Computed values

1. fluorinated wurtzite ZnO(10-10), with 11.9 F per nm², surface Zn atom (bonded to 3 F and O, and to Cl of the adsorbate; 1.4 Å below the adsorbate-free surface's top heavy atom; Zn-F 1.93 to 2.13 Å, Zn-O 2.05 Å, Zn-adsorbate Cl 2.30 Å) beside reacted HfCl4 (split into Cl3Hf (on F, O and Zn) and Cl (on Zn)), adsorbed at a surface density of 0.75 × 10¹⁴ per cm²: PBEsol ΔSCF on r2SCAN+rVV10 geometries (remark: its lab check passed, but had no case like this; the surface is metastable, as it has a lower form; its calibration, in a metal, may not carry over; other products may be lower) binding energy Eb of the zinc 2p3/2 level with respect to the vacuum level of the surface without adsorbates (calibrated to one measured line) 1028.66 eV
2. a-InGaZnO4 with OH coverage of 6.9 nm⁻², surface Zn atom (bonded to 3 O, and to Cl of the adsorbate; 3.4 Å below the adsorbate-free surface's top heavy atom) beside intact adsorbed BCl3, adsorbed at a surface density of 0.86 × 10¹⁴ per cm²: PBEsol ΔSCF on r2SCAN+rVV10 geometries (remark: its lab check passed, but had no case like this; one small patch, and a learned potential made the glass; the surface is metastable, as it has a lower form; its calibration, in a metal, may not carry over; a bond of the surface opens) binding energy Eb of the zinc 2p3/2 level with respect to the vacuum level of the surface without adsorbates (calibrated to one measured line) 1026.20 eV